GaN, Li-Li pair (Li_i–Li_Ga), charge +1, spin 1, about Cs symmetry, nucleus: Ga with 4 N at 1.91 to 2.00 Å and 1 Li at 2.48 Å, 2.0 Å from the atom with the most spin by DFT-HSE06 (remark: the isotropic part lacks core polarization) → A_iso(⁶⁹Ga) -46.1 MHz, Ga-69 dipolar hyperfine constant A_dip (A∥ = A_iso + 2A_dip) 1.56 MHz